Calculated properties

| compound | space group | theory | remark | result |
|---|---|---|---|---|
| Zn₅Zr | Cmmm | DFT (LDA) | doubtful: it includes the strain energy of another functional's geometry | ΔEf -0.17 eV atom⁻¹ |
| ScCdAsSe | R3m | PET-OMat-S (machine-learned potential) | - | isotropic shear modulus μ (Hill approximation) 9.19 GPa; E_Hill 25.99 GPa; elastic stiffness c11 62.86 GPa; elastic stiffness c12 43.25 GPa; elastic stiffness c13 42.27 GPa; elastic stiffness c33 71.77 GPa |
| Bi₂CaBaLi₂ | P-3m1 | DFT-PBEsol | without LO-TO splitting | maximum zone-center phonon frequency (no LO-TO splitting) 350 cm^-1 |
| Sc3C | R-3m | MACE-MPA-0 (machine-learned potential) | - | mean atomic volume 19.9 Å³/atom |